First-principles data

Formula	Symmetry	Functional	Atomic volume [Å3/atom]
Mn2Fe2AsS	Cmcm	r2SCAN	15.2